{"compound": "Ba₂Au₃P₃", "space_group": "Immm", "method": "vdW-DF-C09", "density of states within about 0.4 eV of the Fermi energy [states/eV per atom]": 0.362}
{"compound": "FeBi6O12", "space_group": "R-3", "method": "DFT (r2SCAN)", "density of states within about 0.4 eV of the Fermi energy [states/eV per atom]": 0.396, "electron spin polarization in an energy window around E_F [%]": -0.89, "largest local magnetic moment (spin contribution) [Bohr magnetons]": 2.682}